Calculated properties

compound	symmetry	theory	remark	refractive index	birefringence	lab value
rock-salt BaSe	Fm-3m	HSEsol	of the electrons alone, at long wavelengths	2.19	0.000	refractive index = 2.268 (cubic, at 589 nm, 298 K)